Computed values

Q: What does r²SCAN+rVV10 give for polar orthorhombic (Pca21) Hf0.5Zr0.5O2 with Tm on 12.5% of the cation sites and compensating vacancies on 3.12% of the O sites (fully relaxed, single Hf14Zr14Tm4O62 SQS)?
A: The mean Born effective charge on Tm atoms is 3.90 e, the mean Born effective charge on Hf atoms is 5.16 e, the mean Born effective charge on Zr atoms is 5.28 e and the mean Born effective charge on O atoms is -2.61 e.